DFT results

Formula & Symmetry & Case & Theory & Remark & Result \\
\hline
trigonal B₄P₂AsSb & P3m1 & - & GFN1-xTB (tight binding) & - & G_VRH 117.0 GPa; E_Hill 278.2 GPa; second-order elastic constant C11 323.5 GPa; second-order elastic constant C12 70.67 GPa; second-order elastic constant C13 44.78 GPa; second-order elastic constant C33 375.6 GPa \\
orthorhombic InGaAlN₃ & Pmm2 & - & DFT (PBEsol) & - & calculated energy gap 1.16 eV \\
cubic TiPdGe & F4̄3m & (110)-plane biaxial strain: +1.5%, cell clamped out of plane & DFT (PBEsol) & without LO-TO splitting & top zone-centre optical mode 239 cm⁻¹ \\
GeSn4C & Cm & - & PET-OMAD-S (machine-learned potential) & - & ΔEf 0.39 eV per atom \\